rhombohedral Y4Ir2Au (space group #166) was studied in r²SCAN, where its stiffness coefficient c11 equals 145 GPa, its stiffness coefficient c12 equals 78.5 GPa, its stiffness coefficient c13 equals 79.8 GPa, its stiffness coefficient c33 equals 140 GPa, its stiffness coefficient c44 equals 49.2 GPa and its stiffness coefficient c14 equals 12.7 GPa.

Within r²SCAN, monoclinic Mg4Pt2Ag3 (space group #12) is found to have a stiffness coefficient c46 of -28.6 GPa.